First-principles data

amorphous InGaZnO4 quenched at 270 K/ps, O atom (bonded to 3 In and 1 Zn; 3.80 Å from the defect) at an O vacancy (charge +2; the missing O was bonded to 3 In and 1 Zn; nearest metals In at 1.8 Å, Zn at 2.2 Å, In at 2.4 Å, In at 2.6 Å and Zn at 3.3 Å)
functional: DFT (r2SCAN)
remark: not checked against measurements; a learned potential made the glass; includes a lasting rearrangement of the glass; without the cell's charged background, about 0.2 eV higher per unit of positive charge; with the core hole its sign may differ
initial-state O 1s binding-energy shift (relative to its element's mean in the defect-free film): 0.43 eV
initial-state O 1s binding-energy shift (relative to the same atom without the defect): 0.14 eV

Al3Ti in I4/mmm, Cu on Al's site, the 2b Al site, D022 structure
functional: PBEsol + defect scattering theory
remark: not checked against measurements
residual resistivity in the dilute limit (averaged over directions): 7.95 μΩ cm per at.%

TaC in Fm-3m, interstitial Mo
functional: optB86b-vdW on r2SCAN geometries
remark: not checked against measurements
solution energy (against bulk Mo): 10.63 eV

Pbcn TiO2 (110) slab model (α-PbO2 prototype, 2 cation layers, no substrate), indexed on a 4.5 × 5.5 × 4.9 Å cell, bare
functional: r2SCAN+rVV10
remark: not checked against measurements
mean cation Bader charge in cation layer 1 (counted from the surface, mean of both faces): 2.29 e

amorphous phase of In-Ga-Zn-O with 4:1:1 cation stoichiometry, O atom (neighbours Ga at 1.83 Å (which has 4 O), In at 2.10 Å (5 O), In at 2.14 Å (5 O)), defect-free, quenched sample 2, 1 eV broadening, energy scale calibrated to ZnO's measured peak
functional: LAK with a full core hole on r2SCAN geometries
remark: not checked against measurements; a learned potential made the glass
peak cross-section of the O K-edge absorption (1st of 3 peaks): 0.78 Mb
peak cross-section of the O K-edge absorption (2nd of 3 peaks): 0.81 Mb
peak cross-section of the O K-edge absorption (3rd of 3 peaks): 0.91 Mb

2-atom Au cluster on a free-standing MoS2 monolayer with 1/16 of the top-layer S atoms removed, lowest form found, unreacted with the surface
functional: rev-vdW-DF2
remark: the same calculation in r2SCAN+rVV10 missed its lab check; each separated part has a vacancy of its own
binding energy per atom against isolated adatoms (positive if bound): -0.25 eV
energy to detach one atom as an isolated adatom: -0.50 eV

distorted cubic TaN(100) without adsorbates, intact adsorbed MoF6, coverage 0.65 per nm²
functional: r2SCAN on r2SCAN+rVV10 geometries
remark: the thin slab distorts; the surface is metastable, as it has a lower form; at best metastable, as a reacted form is lower
work function with the adsorbate: 4.75 eV

O-deficient Si-doped monoclinic ZrO2 (P21/c), 3.12% of cations replaced by Si and 1.56% of O sites vacant without charge compensation, stress-free, one quasi-random Zr31SiO63 cell
functional: r2SCAN+rVV10
mean Bader charge of Si: 3.26 e
mean Bader charge of Zr: 2.64 e
mean Bader charge of O: -1.35 e

Si(111), with one H on each top Si atom, after replacing 5.2 H per nm² by I, removal of one surface atom as SiI4(g), 1.15 nm² cell
functional: rev-vdW-DF2//r2SCAN+rVV10
remark: not checked against measurements; an upper bound
removal energy (at the easiest site found, with any ligands taken from the surface): 6.64 eV

Mo in Im-3m, unsupported (111) film with a thickness of 1.18 nm, made, 13 atomic layers
functional: PBEsol on rescaled r2SCAN geometries
remark: not checked against measurements
excess energy over the bulk crystal (0 K): 0.547 eV/atom
excess energy per nominal surface area (0 K): 3.36 J/m²

an isolated pair of neutral Mo and Pd atoms, lowest electronic state found, relative to the separate atoms
functional: scalar-relativistic ωB97M-V
remark: not checked against measurements
interaction energy (1.3 Å apart): 45.64 eV
interaction energy (1.4 Å apart): 28.11 eV
interaction energy (1.5 Å apart): 17.32 eV
interaction energy (1.6 Å apart): 10.74 eV
interaction energy (1.8 Å apart): 3.541 eV
interaction energy (2 Å apart): 0.514 eV

amorphous HfO2 with 6.7×10¹⁴ OH/cm², reaction C3H9Si* + H2O → C3H10OSi + H* at a full inhibitor layer of methoxytrimethylsilane (bound by SiMe3(OMe) + H* → SiC3H9* + CH4O; 2.5 per nm²), 1.19 nm² cell, gas at 10 Pa
functional: transition-state theory on HSE06-D3(BJ)//r2SCAN+rVV10
remark: r2SCAN+rVV10 missed its lab check on layers' densities and losses; one patch of a glass that a learned potential made; with estimated vibrations
log10 of the net rate per site in s⁻¹, ignoring competing reactions (150 °C): -14.3
log10 of the net rate per site in s⁻¹, ignoring competing reactions (250 °C): -11.5
log10 of the net rate per site in s⁻¹, ignoring competing reactions (350 °C): -9.6
log10 of the net rate per site in s⁻¹, ignoring competing reactions (450 °C): -8.2

gas-phase reaction HfI4 + Si(OH)(OSiH3)3 → Hf(OH)I3 + SiI(OSiH3)3, second reactant: a molecular model of a lone silanol; surface modeled: silica
functional: r2SCAN-D4//ωB97X-D3(BJ)
remark: not checked against measurements
reaction enthalpy at 298 K: 30.3 kJ/mol

missing oxygen atom in amorphous Ga-Zn oxide with an Ga-to-Zn atomic ratio of 1:1, 162-atom sample no. 1
functional: r2SCAN + transition-state theory
remark: a learned potential made the glass; not checked against measurements
log10 of the defect's diffusivity in cm²/s (at 100 °C, Fermi level at the conduction band minimum, with trapping at charge 0): -24.5
log10 of the defect's diffusivity in cm²/s (at 200 °C, Fermi level at the conduction band minimum, with trapping at charge 0): -19.4
log10 of the defect's diffusivity in cm²/s (at 300 °C, Fermi level at the conduction band minimum, with trapping at charge 0): -16.0
log10 of the defect's diffusivity in cm²/s (at 400 °C, Fermi level at the conduction band minimum, with trapping at charge 0): -13.7

H/Ru(0001) (1 ML, fcc hollow), surface Ru atom (bonded to 2 H and 9 Ru, and to Br of the adsorbate; level with the adsorbate-free surface's top heavy atom; one of 3 alike) beside reacted Br2 (split into 2 × Br (on Ru)), coverage 0.99 per nm²
functional: r2SCAN ΔSCF on r2SCAN+rVV10 geometries
remark: other products may be lower
core-level Ru 3d5/2 binding energy (from the Fermi level, calibrated to one measured line): 279.85 eV
core-level Ru 3d5/2 binding-energy shift (relative to the substrate's own line): -0.14 eV
initial-state part of the Ru 3d5/2 shift (relative to the substrate's own line): -0.10 eV
final-state (screening) part of the Ru 3d5/2 shift (relative to the substrate's own line): -0.04 eV

P-doped 3C-SiC (F-43m, 4.5×10²⁰ cm⁻³, 0.926% of Si sites substituted), periodic array of neutral dopants, at the undoped r2SCAN lattice, no spin-orbit coupling
functional: TASK on r2SCAN geometries
remark: the same calculation in HSE06 missed its lab check
computed change in the band gap (undoped host with as many electrons in jellium): -0.014 eV
optical effective mass (undoped host with as many electrons in jellium): 0.308 m_e
unscreened plasma energy (undoped host with as many electrons in jellium): 1.42 eV